DFT results

At the PET-OMat-S (machine-learned potential) level, YPt<sub>5</sub> (P6/mmm) shows a formation energy per atom of -0.7 eV/atom.
At the DFT (PBEsol) level, an Ag<sub>Cu</sub> center in tetra-auricupride (AuCu) (doped with 25% silver) shows a DOS near E<sub>F</sub> (about ±0.4 eV) of 0.281 states/eV per atom.
At the DFT (PBEsol) level, a neutral C<sub>Si</sub> center in WSiC<sub>2</sub> (R3m) (28-atom supercell, referenced to the pure elements) shows an E<sub>form</sub> of 2.8 eV.
At the PET-OMat-S (machine-learned potential) level, YSc5N6 (C2/m) shows a formation energy per atom of -1.9 eV/atom.
At the DFT (PBEsol) level, the (0 1 0) facet of molybdenum tetraphosphide (MoP<sub>4</sub>) (C2/c) (11.1 Å thick layer) shows an E<sub>vac</sub> − E<sub>F</sub> of 3.9 eV.
According to DFT (PBEsol), the (0001) facet of C40 tantalum disilicide (P6<sub>2</sub>22) (10.9 Å thick layer) has a specific surface energy of 2.6 J/m^2.
At the r2SCAN meta-GGA level, a neutral Va<sub>C</sub> center (next to 3 Hf and 3 Zr) in Hf<sub>2</sub>Zr<sub>2</sub>C<sub>3</sub>N (R-3m) (32 atoms per supercell) shows a DOS near E<sub>F</sub> (about ±0.4 eV) of 0.197 states/eV per atom.
According to PET-OMAD-S (machine-learned potential), a neutral Va<sub>Nb</sub> center in TiNbSi<sub>4</sub> (Amm2) (30-atom supercell, referenced to the pure elements) has an E<sub>form</sub> of 2.3 eV.